Computed values

In the lab, BN (cubic, F-43m) shows an electron affinity of -0.3 eV.
Task: estimate the HSE06@PBE result for the BN(110) surface (#216) (8.9 Å film).
Answer: electron affinity (EA) 3.79 eV